DFT results

Q: What does SevenNet-l3i5 (machine-learned potential) give for rhombohedral ordered Sr0.5Ca1.5ScRuO6 (R3)?
A: The E_f is -2.45 eV per atom.

Task: estimate the PET-MAD-S 1.6 (machine-learned potential) result for rhombohedral Hf2Zr2CN3 (R-3m).
Answer: E_f -1.76 eV per atom